Simulation summary

WC predicts that Y2ScInN4 (R3m) (+2.4% biaxial strain in the (11-20) plane) has an electron effective mass m* of 0.34 m₀.